- zinc beryllium selenide ZnBe₃Se₄ [P-43m, cubic]: r2SCAN theoretical band gap 3.17 eV
- CaCoCrVSe₆ [P1, triclinic]: r2SCAN (remark: the magnetic order is undecided) largest atomic moment 2.88 μB, magnetisation 0.22 T, size of the spin polarisation at Fermi level 59 %, lead of parallel spins over the best other order 0.0 meV per magnetic atom
- lithium manganese vanadium fluoride LiMnVF₇ [Cc, monoclinic]: r2SCAN+U largest atomic moment 4.17 μB, magnetisation 0.00 T, lead of parallel spins over the best other order -2 meV per magnetic atom
- bismuth iron oxide BiFe₃O₆ [Pc, monoclinic]: r2SCAN+U+rVV10 formation energy -1.60 eV per atom
- rubidium palladium chromium telluride Rb₂PdCr₂Te₄ [Pm, monoclinic]: r2SCAN+rVV10 formation energy -0.66 eV per atom
- ErCrCoSi2 [Cmme]: r2SCAN bulk modulus 120 GPa
- Al3VO6 [R3]: r2SCAN+U density 4.23 g/cm³, energy above competing phases 31 meV/atom
- La₃Mg₄Sb₅O₂₁(010) slab [P1, triclinic]: r2SCAN+U surface energy 1.32 J/m²